DFT results

PBEsol predicts that AgSbS2 [Pnma] has a calculated Eg of 1.23 eV. Measurements on AgSbS2 (phase not stated) find a band gap of 1.72 eV.

HSE06 gives Hg2Se2Te3Zn3 [R3m, #160] an a-axis lattice constant of 4.358 Å, a cell length c of 53.09 Å, a crystal density of 6.494 g/cm3, a mean nearest-neighbour distance of 2.584 Å and a smallest interatomic separation of 2.457 Å.

HISS+SOC predicts that Se substituting for S (site 1 of 3) in a sheet of In2Ga2S3Te3 (1 in 6) has a calculated largest Eg near the Fermi energy of 1.018 eV and a calculated electronic gap between occupied and empty levels of 1.018 eV.

TM gives B6Lu2Mg [P6/mmm, #191] a cell volume per atom of 10.5 Å3/atom.

HSE06 gives Ca3Ga3Ge2Mn(10-10) surface [P-62m, #189] (12.0 Å thick film) (remark: doubtful: it includes the strain energy of another functional's geometry) a surface energy per unit area of 0.96 J/m2.

PET-OMat-S (machine-learned potential) gives RbK3Na2As2 [P3m1] a second-order elastic constant C44 of 8.67 GPa, a Hill-averaged Poisson ratio of 0.242, a polycrystalline P-wave velocity of 3.265 km/s, a polycrystalline transverse sound velocity of 1.905 km/s and a Debye temperature from elastic constants of 192.9 K.

PET-OMat-S (machine-learned potential) gives IrTi4Zr(100) surface [C2/m, #12] (16.1 Å thick film) a surface energy per unit area of 2.07 J/m2.

WC gives Al2In [P-3m1, #164] a calculated Eg of 0.00 eV.

PET-OMat-S (machine-learned potential) gives a Zn_Cd center in AsCdInS [R3m, #160] (1 out of 7) a substitution energy E_sub of -0.05 eV.

MACE-MPA-0 (machine-learned potential) predicts that Cd3Zn2Se2Te3 [R3m] has a second-order elastic constant C44 of 13.16 GPa, a Hill-averaged Poisson ratio of 0.331, a polycrystalline P-wave velocity of 3.385 km/s, a polycrystalline transverse sound velocity of 1.702 km/s and a Debye temperature from elastic constants of 180.4 K.

r2SCAN predicts that a W_Ca center in Bi4CaTi3 [Fmmm, #69] (1 out of 4) has an electronic DOS in a window of about ±0.4 eV centered on the Fermi energy of 0.507 states/eV per atom.

HISS gives the (100) surface of Al3B2As5 [I-4m2] (3.7 Å film) a VBM depth below vacuum of 5.89 eV.

HSE06 predicts that a neutral Ni-on-Nb antisite in Nb6NiAu [Pm-3] (32-atom cell) has an electronic DOS in a window of about ±0.4 eV centered on the Fermi energy of 0.835 states/eV per atom.

r2SCAN gives Au2SbSn(11-20) surface [R-3m, #166] (8.1 Å thick film) a mean nearest-neighbour distance of 2.770 Å, a slab thickness d between the centres of the outermost atoms of 6.116 Å and a smallest interatomic separation of 2.730 Å.

LDA predicts that HgTe2Zn(100) surface [Pmn21, #31] (8.9 Å thick film) has a VBM depth below vacuum of 5.28 eV.

r2SCAN predicts that a P_O center (next to 1 In and 2 Ta) in monoclinic indium tantalate (3.12% P substitution) has a total spin moment ms of the cell of 1 μ_B and a largest local spin magnetic moment μ_spin of 0.451 μ_B.

r2SCAN gives V substituting for Ti in Ti4O5 [I4/m] (1 in 16) an a-axis lattice constant of 6.625 Å, a cell length c of 4.120 Å, a mean distance between the dopant and its 6 nearest neighbours of 2.082 Å and a volumetric strain based on volume per atom of 0.311 %.

MACE-MPA-0 (machine-learned potential) predicts that As2Ga6PSb3 [Cm, #8] has a bulk modulus B of 53 GPa.

HSE06 predicts that AsC2SnTa4 [P-6m2, #187] has an electronic DOS in a window of about ±0.4 eV centered on the Fermi energy of 0.329 states/eV per atom.

HSE06 gives Cu2Zn3(010) surface [Fdd2, #43] (9.2 Å thick film) a calculated Eg of 0.00 eV.

rSCAN predicts that a Br_O center in cubic magnesium peroxide (1 out of 32) has a total spin moment ms of the cell of 1 μ_B and a largest local spin magnetic moment μ_spin of 0.527 μ_B.

r2SCAN predicts that a Cd_Ti center in A15 PtTi3 (4.17% Cd substitution) has an electronic DOS in a window of about ±0.4 eV centered on the Fermi energy of 1.088 states/eV per atom.

HSE06 predicts that La2ZnPtO6 [R-3] has a cell volume per atom of 12.5 Å3/atom.

r2SCAN gives In2O6SnSr(11-20) surface [R-3, #148] (5.5 Å thick film) a calculated Eg of 2.41 eV.

mTASK predicts that sodium sulfite (Na2SO3) [P-3, #147] has a calculated largest Eg near the Fermi energy of 7.178 eV and a calculated electronic gap between occupied and empty levels of 7.178 eV.

PBEsol predicts that a V_Pd^{0} center (13-fold site) in Hf3Pd2Ti [P4mm, #99] (24-atom host supercell, chemical potentials taken from the elemental phases) has a formation energy E_f of 2.59 eV.

SOGGA predicts that In5Se [Cm, #8] has an electronic DOS in a window of about ±0.2 eV centered on the Fermi energy of 0.396 states/eV per atom.

r2SCAN+rVV10 gives the (001) surface of CrPd4 [I4/m] (3.9 Å film) (remark: not the ground state) a net spin moment of 0.71 μB/atom.

PBEsol predicts that Si7Ge [Cm] has a cell volume per atom of 20.3 Å3/atom.

HISS gives Al3Cu2Sr [Cmcm, #63] an electronic DOS in a window of about ±0.4 eV centered on the Fermi energy of 0.163 states/eV per atom.

r2SCAN predicts that a Mn_Ru center (6-fold site) in Ge6Ru7Sc4 [Im-3m, #229] (1 out of 14) has an electronic DOS in a window of about ±0.4 eV centered on the Fermi energy of 0.675 states/eV per atom, a degree of spin polarisation around EF of 4.07 % and a largest local spin magnetic moment μ_spin of 3.178 μ_B.

r2SCAN+SOC gives a Ge_Si center in FeRuSi2Y2 [P-4m2, #115] (1 out of 8) (remark: doubtful: it includes the strain energy of another functional's geometry) a substitution energy E_sub of 0.34 eV.